Calculated properties

When SrMgCu₂Si₂ in P3̄m1 is calculated with r²SCAN, the E_f is -0.31 eV/atom.